First-principles data

PBEsol ΔSCF on r²SCAN+rVV10 geometries run on fluorinated monoclinic HfO2(001), with 7.6 bridging F per nm², surface Hf atom (bonded to 5 O and 2 F, and to O of the adsorbate; 1.4 Å below the adsorbate-free surface's top heavy atom) beside reacted hexafluoroacetylacetone (enol) (split into C5HF6O2 (on Hf) and H (on O)), coverage 0.95 per nm² (remark: its lab check passed, but had no case like this; one of several forms of this termination; the surface is metastable, as it has a lower form; its calibration, in a metal, may not carry over; other products may be lower; less sure for a transition metal in a compound) finished: Hf 4f7/2 binding energy (referenced to the vacuum level of the adsorbate-free surface, calibrated to one measured line) = 22.88 eV
PW6B95-D3(BJ)//ωB97X-D3(BJ) run on the reactant complex of the gas-phase protolysis Rh(EtCp)(chd) + HCOOH → Rh(HCOO)(chd) + EtCpH, singlet; EtCpH: 1-ethylcyclopentadiene, chd: 1,3-cyclohexadiene (remark: not checked against measurements) finished: enthalpy change from the free reactants at 298 K = -29.8 kJ mol⁻¹
r²SCAN ΔSCF on r²SCAN+rVV10 geometries run on clean Co(0001), surface Co atom (bonded to 9 Co, and to S of the adsorbate; 0.1 Å above the adsorbate-free surface's top heavy atom; one of 3 alike) beside reacted SF4 (split into F2S (on Co) and 2 × F (on Co)), adsorbed at an areal density of 1.19/nm² (remark: its lab check passed, but had no case like this; other products may be lower; about the mean of a spin-split line) finished: ΔE_B(Co 2p3/2) relative to the substrate line = 0.05 eV, initial-state contribution to the Co 2p3/2 core-level shift relative to the substrate peak = -0.13 eV, core-hole screening contribution to the Co 2p3/2 BE shift relative to the substrate signal = 0.18 eV
rev-vdW-DF2 run on bare Ti(0001), ordered monolayer of the carboxylic acid C13H26O2 (R-COOH → RCOO* + ½ H2, R = dodecyl), 4.49 molecules per nm², 1 per cell (remark: this kind of calculation missed its lab check; r2SCAN+rVV10's magnetism here may be an artefact; such changes were mostly too negative; a carboxylate has bent over, and binds through its carbon too; without spin, though the layer may be magnetic) finished: coating-induced work function change = -1.44 eV
r²SCAN on HSE06 geometries run on wurtzite AlN, complex formed by an aluminum vacancy defect and a substitutional silicon impurity at the aluminum site, charge +1, spin 3/2, about C1 symmetry, nucleus: Si with 4 N at 1.70 to 1.79 Å, part of the defect, 5.02 Å from the atom with the most spin (remark: the ground state is unsure) finished: net spin within the atom's Voronoi cell = -0.001 electrons
LAK + Landauer transport run on Σ13 (001) twist grain boundary in fcc Ir (remark: the same calculation in r2SCAN missed its lab check) finished: specific resistance = 0.648 fΩ m², mean electron reflectance = 56.4 %, area-normalised Landauer conductance, G/A = 0.8696 ×10¹⁵ S/m²
LAK with a full core hole on r²SCAN geometries run on amorphous InGaZnO₄ with a low mass density of 5.24 g cm⁻³, hydroxyl's O at interstitial H (charge +1) (remark: such values missed their lab check; a learned potential made the glass; some sites aren't minima in HSE06; some sites include a lasting rearrangement of the glass) finished: onset energy E_onset of the O K absorption edge at 0.25 Mb (average of 36 site values, 1 eV broadening, calibrated against the measured ZnO peak) = 533.42 eV, lowest O K-edge XAS onset energy among 36 sites (at a cross section of 0.25 Mb, broadened by 1 eV, aligned to the experimental ZnO peak) = 532.70 eV, maximum O K-edge absorption onset over 36 sites (cross-section threshold 0.25 Mb, 1 eV broadening, calibrated to the measured ZnO peak) = 534.27 eV, 1σ spread in the O K-edge onset energy across 36 sites = 0.41 eV, mean E_onset at the O K edge (5 sites bonded to 1 Ga + 1 Zn, threshold 0.25 Mb, broadening 1 eV, calibrated to expt. ZnO peak) = 533.77 eV, mean O K-edge absorption onset over the 4 sites bonded to 2 In (cross-section threshold 0.25 Mb, 1 eV broadening, calibrated to the measured ZnO peak) = 532.92 eV
DD-RSH-CAM run on ordered AlSb₀.₁₂₅As₀.₈₇₅ (space group #216), substitutional sodium impurity at the aluminum site, ordered-alloy host, Wyckoff position 16e, coordinated by 4 As atoms (mean bond length 2.48 Å) (remark: a further charge may be stable) finished: maximum stable charge state = 0.00 e, lowest stable net charge = -2 e
r²SCAN with HSE06 band edges run on ordered Mg₀.₅Zn₀.₅O (space group #26), substitutional nickel impurity at the magnesium site, ordered phase of the alloy, optimal growth conditions for incorporation, chemical potentials of 0 eV (Ni) and -3.41 eV (Mg) relative to their elemental references (remark: a lower state may be missing; the host itself is unstable; the chemical potentials are unsure; the defect may not keep this charge in a larger cell; not checked against measurements) finished: defect formation energy at the valence band maximum (q = +2) = -0.59 eV
rev-vdW-DF2 run on outward transport of nitrogen atoms at the PtSi (011) facet terminated by silicon, b < a < c convention, N at 1.3 atoms/nm², hopping from its ground-state site 2.37 to 4.73 Å deep to that within 2.37 Å (remark: not checked against measurements) finished: overall electronic energy barrier (w/o ZPVE) = 0.90 eV, zero-point energy correction to the barrier = -0.03 eV, ν_0(300 °C) = 9.4e+12 s⁻¹
HSE06-D3(BJ)//r²SCAN+rVV10 run on germanium (100) surface in the 2×1 reconstruction with one hydrogen atom at each end of every dimer, etch step (*Ge)2(*GeH)GeH + Br(g) → (*Ge)2(*GeH)Ge• + HBr(g) (Br• taking H), computational cell spanning 1.28 nm² in the surface plane (remark: not checked against measurements; the path is probably at a poor site; without the halogen atom's spin-orbit coupling) finished: relative energy of the separated products (separated reactants = 0) = -0.82 eV, reaction energy before product desorption (relative to isolated reactants) = -1.16 eV
HSE06 run on monoclinic ZrO₂, space group P21/c, with Ca on 6.25% and Nb on 12.5% of cation sites, zero stress, one Zr₂₆Nb₄Ca₂O₆₄ special quasirandom structure (SQS) (remark: not checked against measurements) finished: tr(ε_∞)/3 = 4.58